{"formula": "Mg3CdCu4O8", "sg": "Pm", "xc": "MACE-MPA-0 (machine-learned potential)", "compression modulus [GPa]": 105}